Calculated properties

| Crystal | Symmetry | Case | Method | Volume [Å³ per atom] |
|---|---|---|---|---|
| Ag2 Al1 Ge3 Sn3 | Cmcm | without spin polarization | r2SCAN | 24.9 |
| Al1 Bi3 Cu3 In1 | P-1 | - | r2SCAN+rVV10 | 22.7 |
| FeTiB2O6 | P-1 | - | r2SCAN+U | 10.3 |
| Hf1 Sn1 Te3 | R-3 | - | r2SCAN | 34.0 |
| Co3 Pt1 | Pmm2 | - | r2SCAN | 12.1 |
| Li4Mn3Ga2Te9 | C2 | - | r2SCAN | 30.4 |
| Cr1 Fe2 Ga1 O6 | Pna21 | - | r2SCAN+U | 10.4 |
| Co1 Pt2 Te4 | C2/m | - | r2SCAN+rVV10 | 22.3 |